Computed values

[r2SCAN meta-GGA] SrLa2ZrO6 (space group R3), neutral strontium on the lanthanum site (site 1 of 2), 70-atom host supercell: average outward displacement of the defect's nearest neighbors = 0.086 Å, max. displacement of host atoms = 0.089 Å
[r2SCAN meta-GGA] LaIrAs2 (space group R-3m), neutral iridium vacancy defect, 32-atom host supercell: average outward displacement of the defect's nearest neighbors = 0.052 Å, max. displacement of host atoms = 0.182 Å
[r2SCAN meta-GGA] Hf4ZrN4 (space group I4/m), neutral hafnium on the zirconium site, 36-atom host supercell: average outward displacement of the defect's nearest neighbors = -0.036 Å, max. displacement of host atoms = 0.036 Å
[r2SCAN meta-GGA] Zr2Ru3PdSi3 (space group Amm2), neutral ruthenium vacancy defect (site 2 of 2), 36-atom host supercell: average outward displacement of the defect's nearest neighbors = -0.013 Å, max. displacement of host atoms = 0.090 Å
[r2SCAN meta-GGA] MgRuIrGe (space group F-43m), neutral iridium on the ruthenium site, 32-atom host supercell: average outward displacement of the defect's nearest neighbors = 0.023 Å, max. displacement of host atoms = 0.037 Å
[r2SCAN meta-GGA] Tl3SeI (space group P63/mmc), neutral iodine vacancy defect, 30-atom host supercell: average outward displacement of the defect's nearest neighbors = 0.092 Å, max. displacement of host atoms = 0.120 Å
[r2SCAN meta-GGA] TiRh2Si (space group I4/mmm), neutral silicon on the rhodium site, 32-atom host supercell: average outward displacement of the defect's nearest neighbors = -0.019 Å, max. displacement of host atoms = 0.147 Å
[r2SCAN meta-GGA] Sc4PdNi2Cu (space group R-3m), neutral copper on the scandium site (next to 3 Cu, 4 Ni and 1 Pd), 32-atom host supercell: average outward displacement of the defect's nearest neighbors = 0.009 Å, max. displacement of host atoms = 0.121 Å
[r2SCAN meta-GGA] KTlTeSe4 (space group Cm), neutral potassium vacancy defect, 28-atom host supercell: average outward displacement of the defect's nearest neighbors = -0.038 Å, max. displacement of host atoms = 0.555 Å
[r2SCAN meta-GGA] Ti4N3 (space group I4/mmm), neutral nitrogen vacancy defect (site 1 of 2), 35-atom host supercell: average outward displacement of the defect's nearest neighbors = 0.030 Å, max. displacement of host atoms = 0.035 Å
[r2SCAN meta-GGA] Au2Zn3Sn2 (space group P63/mmc), neutral gold on the zinc site (11-fold site), 42-atom host supercell: average outward displacement of the defect's nearest neighbors = 0.012 Å, max. displacement of host atoms = 0.226 Å
[r2SCAN meta-GGA] TiHf2NbO8 (space group Cmm2), neutral hafnium vacancy defect (site 1 of 2), 24-atom host supercell: average outward displacement of the defect's nearest neighbors = 0.191 Å, max. displacement of host atoms = 0.230 Å
[r2SCAN meta-GGA] Sc4BiSe3 (space group Pmmm), neutral scandium on the bismuth site, 32-atom host supercell: average outward displacement of the defect's nearest neighbors = -0.133 Å, max. displacement of host atoms = 0.593 Å
[r2SCAN meta-GGA] GaB4P5 (space group Imm2), neutral phosphorus vacancy defect (next to 2 B and 2 Ga), 30-atom host supercell: average outward displacement of the defect's nearest neighbors = -0.100 Å, max. displacement of host atoms = 0.461 Å
[r2SCAN meta-GGA] Cu2RhSe4 (space group P2/m), neutral selenium vacancy defect (next to 2 Cu and 2 Rh), 28-atom host supercell: average outward displacement of the defect's nearest neighbors = 0.209 Å, max. displacement of host atoms = 0.404 Å
[HSE06 hybrid DFT] HfSi2O6 (space group C2/c), neutral Si-on-Hf antisite, 36-atom cell: average outward displacement of the defect's nearest neighbors = -0.110 Å, max. displacement of host atoms = 0.527 Å
[r2SCAN meta-GGA] ZrSc3N4 (space group Pm-3m), neutral Zr vacancy, 32-atom cell: average outward displacement of the defect's nearest neighbors = 0.134 Å, max. displacement of host atoms = 0.134 Å
[r2SCAN meta-GGA] IrRhCuSi (space group F-43m), neutral iridium vacancy defect, 32-atom host supercell: average outward displacement of the defect's nearest neighbors = -0.120 Å, max. displacement of host atoms = 0.261 Å
[r2SCAN meta-GGA] InGa3P2Sb2 (space group P-4m2), neutral phosphorus vacancy defect, 32-atom host supercell: average outward displacement of the defect's nearest neighbors = -0.288 Å, max. displacement of host atoms = 0.433 Å
[DFT (PBEsol)] In3As2Sb (space group P-3m1), neutral In-on-As antisite, 24-atom cell: average outward displacement of the defect's nearest neighbors = 0.160 Å, max. displacement of host atoms = 0.208 Å
[DFT (PBEsol)] Fe4Co2PtNi (space group P4/mmm), neutral nickel vacancy defect, 32-atom host supercell: average outward displacement of the defect's nearest neighbors = -0.019 Å, max. displacement of host atoms = 0.041 Å
[DFT (PBEsol)] Y3Mn3S8 (space group R-3m), neutral manganese vacancy defect (4-fold site), 28-atom host supercell (remark: not the ground state): average outward displacement of the defect's nearest neighbors = 0.090 Å, max. displacement of host atoms = 0.176 Å
[DFT (PBEsol)] indium(I) bromide (space group Cmcm), neutral indium vacancy defect, 24-atom host supercell: average outward displacement of the defect's nearest neighbors = 0.022 Å, max. displacement of host atoms = 0.104 Å
[r2SCAN meta-GGA] Y3RhPd2In2Sn (space group Cm), neutral yttrium vacancy defect (site 2 of 2), 27-atom host supercell: average outward displacement of the defect's nearest neighbors = -0.057 Å, max. displacement of host atoms = 0.364 Å
[r2SCAN meta-GGA] Ge2HfTiO6 (space group R3m), neutral germanium vacancy defect (site 1 of 2), 40-atom host supercell: average outward displacement of the defect's nearest neighbors = 0.267 Å, max. displacement of host atoms = 0.277 Å
[r2SCAN meta-GGA] Rb2LaBiSe4 (space group P2/m), neutral bismuth on the lanthanum site, 32-atom host supercell: average outward displacement of the defect's nearest neighbors = -0.042 Å, max. displacement of host atoms = 0.043 Å
[r2SCAN meta-GGA] Mg2Pb2S3Se (space group Pm), neutral selenium on the sulfur site (site 3 of 3), 32-atom host supercell: average outward displacement of the defect's nearest neighbors = 0.081 Å, max. displacement of host atoms = 0.089 Å
[r2SCAN meta-GGA] RbScTe2 (space group P63/mmc), neutral rubidium vacancy defect, 32-atom host supercell: average outward displacement of the defect's nearest neighbors = 0.002 Å, max. displacement of host atoms = 0.022 Å
[r2SCAN meta-GGA] Rb2Se5 (space group C2/m), neutral selenium vacancy defect (4-fold site), 28-atom host supercell: average outward displacement of the defect's nearest neighbors = 0.226 Å, max. displacement of host atoms = 1.383 Å
[HSE06 hybrid DFT] GeSiO4 (space group P2221), neutral O vacancy (next to 2 Si), 24-atom cell: average outward displacement of the defect's nearest neighbors = -0.235 Å, max. displacement of host atoms = 0.544 Å
[r2SCAN meta-GGA] GaAl5As3Sb3 (space group Cm), neutral gallium on the aluminum site (site 2 of 5), 24-atom host supercell: average outward displacement of the defect's nearest neighbors = -0.010 Å, max. displacement of host atoms = 0.019 Å
[r2SCAN meta-GGA] Au3Ag12In (space group P4/mmm), neutral Ag vacancy (site 5 of 5), 32-atom cell: average outward displacement of the defect's nearest neighbors = -0.036 Å, max. displacement of host atoms = 0.103 Å